crystal  case  method  remark  net Ir gain per ALD cycle at a substrate temperature of 100 °C [atoms/nm²]  net Ir gain per ALD cycle at a substrate temperature of 200 °C [atoms/nm²]
thermal Ir ALD on Ir(211) using (MeCp)Ir(CHD) followed by H$_2$O  doses: 10 Pa for 2 s then 100 Pa for 10 s, with 5 s purges, chd: 1,3-cyclohexadiene  a mean-field microkinetic model on r2SCAN+rVV10//rev-vdW-DF2 (worse than guessing on published processes)  this model missed its lab check; every site acts as a step edge in the model; the precursor already loosens a ligand as it lands; the model has no sink for the precursor's carbon, so any that stays limits growth; no growth of Ir, with solid C favoured; that may be false, as this functional puts deposition too far uphill; not yet steady; may be a numerical spike  0.00  0.092